Computed values

Crystal; Symmetry; Functional; Volume [Å³ per atom]
ScNiNSe; P4/mmm; DFT-r2SCAN; 14.3